DFT results

With ωB97M-V//ωB97X-D3(BJ), we obtain for gaseous YF3 (name: yttrium trifluoride) (remark: not checked against measurements) an ionisation energy (vertical) of 13.46 eV, an E(neutral) − E(anion) with both at the neutral equilibrium geometry of 0.68 eV, an adiabatic electron affinity (AEA) of 0.90 eV and a vertical electron detachment energy of the anion of 1.15 eV.

With ωB97M-V//ωB97X-D3(BJ), we obtain for gaseous Al(acac) (name: (acetylacetonato)aluminium) (remark: not checked against measurements) an ionisation energy (vertical) of 7.36 eV, an adiabatic ionisation energy of 6.89 eV, an E(neutral) − E(anion) with both at the neutral equilibrium geometry of 0.21 eV, an adiabatic electron affinity (AEA) of 0.59 eV and a vertical electron detachment energy of the anion of 0.95 eV.

Calculations on gaseous BCl3(AsH3) (name: (arsine)trichloroboron) with B2GP-PLYP-D3(BJ)//ωB97X-D3(BJ) (remark: not checked against measurements) yield an ionisation energy (vertical) of 10.27 eV, an EA (adiabatic, anion made up of loosely associated fragments) of 1.78 eV and an anion VDE (anion is a weakly bound complex of fragments) of 4.98 eV.

Calculations on gaseous Ga(C5Me5)Me2 (name: dimethyl(pentamethylcyclopentadienyl)gallium) with ωB97M-V//ωB97X-D3(BJ) (remark: not checked against measurements) yield an ionisation energy (vertical) of 7.29 eV, an adiabatic IP (cation undergoes rearrangement) of 6.76 eV, an electron affinity (adiabatic, anion rearranged) of 0.06 eV and a vertical electron detachment energy of the rearranged anion of 1.06 eV.

Calculations on gaseous Mo(tBu)F5 (name: (tert-butyl)pentafluoromolybdenum) with ωB97M-V//ωB97X-D3(BJ) (remark: not checked against measurements) yield an ionisation energy (vertical) of 10.28 eV, an adiabatic ionisation energy (cation relaxes to weakly associated fragments) of 7.12 eV, an E(neutral) − E(anion) with both at the neutral equilibrium geometry of 2.95 eV, an adiabatic electron affinity (AEA) of 3.52 eV and a vertical electron detachment energy of the anion of 3.96 eV.

Calculations on gaseous RuF2(CO)2 (name: dicarbonyldifluororuthenium) with CCSD(T)//ωB97X-D3(BJ) (remark: not checked against measurements; a ground state's spin is unsure) yield an ionisation energy (vertical) of 10.19 eV, an adiabatic ionisation energy of 9.10 eV, an E(neutral) − E(anion) with both at the neutral equilibrium geometry of 1.83 eV and an adiabatic electron affinity (AEA) of 3.39 eV.

Calculations on gaseous AlH2F (name: fluorodihydridoaluminium) with PBE0-D3(BJ)//ωB97X-D3(BJ) yield an ionisation energy (vertical) of 11.45 eV and an adiabatic ionisation energy of 10.87 eV.

Calculations on gaseous NbCl5 (name: niobium pentachloride) with PBE0-D3(BJ)//ωB97X-D3(BJ) (remark: not checked against measurements) yield an ionisation energy (vertical) of 10.88 eV, an adiabatic ionisation energy of 10.04 eV, an E(neutral) − E(anion) with both at the neutral equilibrium geometry of 2.85 eV, an adiabatic electron affinity (AEA) of 3.15 eV and a vertical electron detachment energy of the anion of 3.36 eV.

Calculations on gaseous InMeF2 (name: difluoro(methyl)indium) with ωB97M-V//ωB97X-D3(BJ) (remark: not checked against measurements) yield an ionisation energy (vertical) of 11.69 eV, an adiabatic ionisation energy of 10.53 eV, an E(neutral) − E(anion) with both at the neutral equilibrium geometry of 0.16 eV, an adiabatic electron affinity (AEA) of 1.39 eV and a vertical electron detachment energy of the anion of 2.37 eV.

With ωB97M-V//ωB97X-D3(BJ), we obtain for gaseous CuFCl (name: chlorofluorocopper) an ionisation energy (vertical) of 11.79 eV.

Calculations on gaseous InMe2F (name: fluorodimethylindium) with ωB97M-V//ωB97X-D3(BJ) (remark: not checked against measurements) yield an ionisation energy (vertical) of 10.01 eV, an adiabatic ionisation energy of 9.10 eV, an adiabatic electron affinity (AEA) of 0.63 eV and a vertical electron detachment energy of the anion of 1.51 eV.

Calculations on gaseous MgEt(NH2) (name: amido(ethyl)magnesium) with B2GP-PLYP-D3(BJ)//ωB97X-D3(BJ) (remark: not checked against measurements) yield an ionisation energy (vertical) of 8.57 eV, an adiabatic ionisation energy of 8.02 eV, an adiabatic electron affinity (AEA) of 0.13 eV and a vertical electron detachment energy of the anion of 0.59 eV.

Calculations on gaseous HfCp2Me (name: bis(cyclopentadienyl)(methyl)hafnium) with r2SCAN-D4//ωB97X-D3(BJ) (remark: not checked against measurements) yield an ionisation energy (vertical) of 5.74 eV and an adiabatic ionisation energy of 5.69 eV.

Calculations on gaseous SnEt3Cl (name: chlorotriethyltin) with B2GP-PLYP-D3(BJ)//ωB97X-D3(BJ) (remark: not checked against measurements) yield an ionisation energy (vertical) of 9.21 eV, an adiabatic ionisation energy of 8.40 eV, an adiabatic electron affinity (AEA) of 0.13 eV and a vertical electron detachment energy of the anion of 1.81 eV.

Calculations on gaseous SnMeI (name: iodo(methyl)tin) with r2SCAN-D4//ωB97X-D3(BJ) (remark: not checked against measurements) yield an ionisation energy (vertical) of 8.24 eV, an adiabatic ionisation energy of 8.09 eV and an adiabatic electron affinity (AEA) of 1.47 eV.

Calculations on gaseous WO2H(OiPr) (name: hydrido(isopropoxo)dioxotungsten) with r2SCAN-D4//ωB97X-D3(BJ) (remark: not checked against measurements) yield an ionisation energy (vertical) of 10.43 eV, an adiabatic ionisation energy of 10.17 eV, an E(neutral) − E(anion) with both at the neutral equilibrium geometry of 0.42 eV, an adiabatic electron affinity (AEA) of 1.03 eV and a vertical electron detachment energy of the anion of 1.99 eV.